| Formula | Space group | Case | Theory | Remark | Result |
|---|---|---|---|---|---|
| As1 K1 O3 | Fd-3m | at 12 GPa | GGA-PBE | - | lattice constant a 9.806 Å; density 4.564 g/cm³; mean distance to the nearest neighbour 1.987 Å; shortest distance from As to its first shell of neighbours 1.865 Å; longest distance from As to its first shell of neighbours 1.865 Å; change in volume -7.959 % |
| Ag2 Al6 Co2 Cu1 Ni1 | Pmm2 | - | DFT-LDA | - | density of states within about 0.4 eV of the Fermi level 0.399 states/eV per atom; spin polarisation near the Fermi level -1.46 %; largest spin moment on one atom 0.198 μB |
| As1 Ga1 P1 Tl1 | Pmm2 | +1% uniaxial strain along [001] | GGA-PBEsol | - | lattice constant a 4.068 Å; lattice constant b 4.109 Å; lattice constant c 5.943 Å; density 6.353 g/cm³; mean distance to the nearest neighbour 2.468 Å; shortest distance from Ga to its first shell of neighbours 2.406 Å |
| Ir1 Nb1 O8 Ru2 | Cmm2 | +2% uniaxial strain along [001] | DFT-LDA | - | volume 11 Å³ per atom |
| Se6 Sn1 Sr1 Ti2 | P4/mmm | at 1.5 GPa | GGA-PBE | doubtful | density of states within about 0.2 eV of the Fermi level 0.361 states/eV per atom |
| Al1 In1 N10 Sc8 | P2/m | +4.5% biaxial strain in the (001) plane | HSE06 hybrid DFT | doubtful: the step to a band edge, which was taken from another method's bands, may not hold here | calculated band gap 1.2 eV |
| thortveitite-type In2Si2O7 | - | - | GGA-PBE | doubtful | hole mass (harmonic mean over directions) 2.113 m_e |
| WMoS4 | - | sheet, +1.5% uniaxial strain in its plane, at right angles to a shortest lattice vector | GGA-PBEsol | - | lattice constant a 3.134 Å; lattice constant b 5.527 Å; mean distance to the nearest neighbour 2.395 Å; height between the outermost atoms 3.112 Å; shortest distance from S to its first shell of neighbours 2.393 Å; longest distance from S to its first shell of neighbours 2.411 Å |